According to r2SCAN ΔSCF on r2SCAN+rVV10 geometries, a Si atom (in C3H10NSi; bonded to N and 3 C) of reacted SiMe3(NHSiMe3) (split into C3H9Si (on O) and C3H10NSi (on Hf)) on bare monoclinic-phase HfO2 (-111) substrate (adsorbate coverage of 0.76 per nm²) (remark: not checked against measurements; other products may be lower) has a core-level Si 2p3/2 binding-energy shift (relative to Si bonded to N and 3 C in gaseous SiMe3(NHSiMe3)) of -0.76 eV, an initial-state part of the Si 2p3/2 shift (relative to Si bonded to N and 3 C in gaseous SiMe3(NHSiMe3)) of 0.34 eV and a final-state (screening) part of the Si 2p3/2 shift (relative to Si bonded to N and 3 C in gaseous SiMe3(NHSiMe3)) of -1.10 eV.
At the r2SCAN ΔSCF on r2SCAN+rVV10 geometries level, a Si atom (in C3H9Si; bonded to 3 C, and to 3 W of the surface) of reacted SiHMe3 (split into C3H9Si (on W) and H (on W)) on bare W(110) slab (adsorbate coverage of 0.88 per nm²) (remark: not checked against measurements; other products may be lower) shows a core-level Si 2p3/2 binding-energy shift (relative to Si bonded to H and 3 C in gaseous SiHMe3, after adding the adsorbate-free surface's work function) of -1.20 eV, an initial-state part of the Si 2p3/2 shift (relative to Si bonded to H and 3 C in gaseous SiHMe3, after adding the adsorbate-free surface's work function) of 1.66 eV and a final-state (screening) part of the Si 2p3/2 shift (relative to Si bonded to H and 3 C in gaseous SiHMe3, after adding the adsorbate-free surface's work function) of -2.86 eV.